DFT results

## CH3NHCH2* → CH3NHCH* + H* on Mo(110)
optB88-vdW//rev-vdW-DF2 results
remark: not checked against measurements
reaction energy (each species adsorbed separately): -0.33 eV

## a-Si3N4 with 4.3 NH2/nm² and 4.3 NH/nm², reaction N-H* + MoCl5 → N-MoCl4* + HCl at a full inhibitor layer of acetic acid (bound by AcOH + NH2* → C2H3O2* + NH3; 4.3 per nm²), 1.16 nm² cell
HSE06-D3(BJ)//r²SCAN+rVV10 results
remark: not checked against measurements; its edge-sharing tetrahedra may be unusually reactive; one patch of a glass that a learned potential made; the slab has a lower form
reaction energy (from the separated reactants to the separated products): -0.41 eV

## clean Ru(0001) surface, reaction Ru(tmm)(CO)3 → Ru(tmm)(CO)2* + CO* (Ru(tmm)(CO)3 = tricarbonyl(trimethylenemethane)ruthenium) at a full inhibitor layer of N,N-dimethylaniline (bound by PhNMe2 → C8H10N* + ½ H2; 1.9 per nm²), 1.57 nm² cell
rev-vdW-DF2//r²SCAN+rVV10 results
remark: not checked against measurements; the inhibitors move aside, over an unknown barrier
reaction energy (from the separated reactants to the adsorbed products): -0.80 eV

## clean W(110) surface, reaction HfCpCl3 → Hf(C5H5)Cl2* + Cl* (HfCpCl3 = trichloro(cyclopentadienyl)hafnium) at a full inhibitor layer of (dimethylamino)trimethylsilane (bound by SiMe3(NMe2) → SiC5H14N* + ½ H2; 2.0 per nm²), less one molecule per cell,, 1.48 nm² cell
rev-vdW-DF2//r²SCAN+rVV10 results
remark: not checked against measurements
reaction energy (from the separated reactants to the adsorbed products): -2.80 eV

## IrCl(CO)* → Ir(CO)* + Cl* on Ir(111)
optB88-vdW//rev-vdW-DF2 results
remark: this method puts whole depositions too far uphill
reaction energy (each species adsorbed separately): 0.49 eV

## non-crystalline SiO2 with 4.1 surface OH groups per square nanometer, reaction O-[C3H9Si]* + Mo(NtBu)2(NMe2)2 → O-Mo(NtBu)2(NMe2)* + [C3H9Si]NMe2 (Mo(NtBu)2(NMe2)2 = bis(tert-butylimido)bis(dimethylamido)molybdenum) at a full inhibitor layer of (dimethylamino)trimethylsilane (bound by SiMe3(NMe2) + H* → SiC3H9* + C2H7N; 2.8 per nm²), 1.45 nm² cell
HSE06-D3(BJ)//r²SCAN+rVV10 results
remark: not checked against measurements; one patch of a glass that a learned potential made; the slab has a lower form
reaction energy (from the separated reactants to the adsorbed products): 1.39 eV
reaction energy (from the separated reactants to the separated products): 0.11 eV

## CH2CHCHCH2O* → CH2CHCHCHO* + H* on Rh(211)
optB88-vdW//rev-vdW-DF2 results
remark: not checked against measurements
reaction energy (each species adsorbed separately): -0.73 eV

## reaction TiCl* → Ti* + Cl* on Si-terminated TiSi(210) (axes b < c < a)
RPBE//rev-vdW-DF2 results
remark: this method puts whole depositions too far uphill
reaction energy (each species adsorbed separately): 1.05 eV

## (111) surface of aluminum carrying 3.6 Br per nm² on the terrace, etch step *AlBr + *Br → AlBr2(g) (the Al is an adatom, and takes Br from the terrace), 1.10 nm² cell
RPBE//r²SCAN+rVV10 results
remark: not checked against measurements; another form of the site takes a further ligand with no barrier
reaction energy (to the adsorbed products, before desorption): -0.36 eV

## non-crystalline Al2O3 with 7.2 surface OH groups per square nanometer, reaction Ru(tmm)(CO)3 → Ru(tmm)(CO)2* + CO (Ru(tmm)(CO)3 = tricarbonyl(trimethylenemethane)ruthenium) at a full inhibitor layer of acetylacetone (enol) (bound by Hacac + OH* → C5H7O2* + H2O; 3.6 per nm²), 1.11 nm² cell
ωB97M-V//r²SCAN+rVV10 results
remark: not checked against measurements; a surface atom is drawn up, over an unknown barrier; one patch of a glass that a learned potential made; the slab has a lower form
reaction energy (from the separated reactants to the adsorbed products): 1.27 eV
reaction energy (from the separated reactants to the separated products): 1.29 eV